DFT results

According to r2SCAN+U, KMn2F7 in Cmce has a volume of 12.5 Å^3/atom.
According to r2SCAN+rVV10, As2S3Si3 in C2 has a volume of 21.7 Å^3/atom.
According to DFT (r2SCAN), CdS4Sc2 in Imma has a volume of 21.3 Å^3/atom.
According to r2SCAN+rVV10, GeIn2PtS5 in C2/m has a volume of 22.0 Å^3/atom.